First-principles data

Compound; Symmetry; Case; Theory; Result
PdPtMg₂; I4/mmm; -; rSCAN; "average DOS within approximately ±0.2 eV of the Fermi level 0.237 states/eV per atom; average vF 10.16 10⁵ m/s"
PdHfGe; P-6m2; -; SCAN; "average DOS within approximately ±0.2 eV of the Fermi level 0.334 states/eV per atom; average vF 6.128 10⁵ m/s"
Ag₅Au₂; C2/m; -; PBEsol; "average DOS within approximately ±0.2 eV of the Fermi level 0.258 states/eV per atom; VRH shear modulus G 32.90 GPa; Hill-averaged Young's modulus 91.24 GPa; νH 0.387; isotropic aggregate VP 3.668 km/s; shear sound speed (polycrystalline) 1.576 km/s"
rock-salt ZrC; Fm-3m; -3% biaxial strain in the (110) plane; MS2; "average DOS within approximately ±0.2 eV of the Fermi level 0.138 states/eV per atom; energy relative to the unstrained structure 40.63 meV atom⁻¹; average in-plane stress (tensile positive) -17.21 GPa"
TaSc₃N₄; Cmmm; -; PBEsol; "average DOS within approximately ±0.2 eV of the Fermi level 0.224 states/eV per atom; VRH shear modulus G 186.4 GPa; Hill-averaged Young's modulus 447.6 GPa; νH 0.201; isotropic aggregate VP 8.347 km/s; shear sound speed (polycrystalline) 5.108 km/s"
Ti₃Te; Pm-3m; -; r2SCAN+rVV10; "average DOS within approximately ±0.2 eV of the Fermi level 1.229 states/eV per atom; average vF 2.528 10⁵ m/s"
SnLa₄P; P4/mmm; -; r2SCAN; "average DOS within approximately ±0.2 eV of the Fermi level 0.823 states/eV per atom; isotropically averaged Drude plasma energy 2.730 eV; bare in-plane plasma frequency ωp,ab 2.746 eV; c-axis Drude plasma frequency 2.697 eV; mean ρ0 × λ over crystal directions 23.76 10⁻¹⁶ Ω m²; basal-plane ρλ 23.71 10⁻¹⁶ Ω m²"
Ru3PtAl4; Pmmm; -; r2SCAN+rVV10; average DOS within approximately ±0.2 eV of the Fermi level 0.500 states/eV per atom